Computed values

We ran r2SCAN meta-GGA on BaV3S6 in P-31m and found that its heat of formation is -1.41 eV per atom.

When NaCl-type ThSe (spin polarisation off) is calculated with r2SCAN meta-GGA, the heat of formation is -1.72 eV per atom.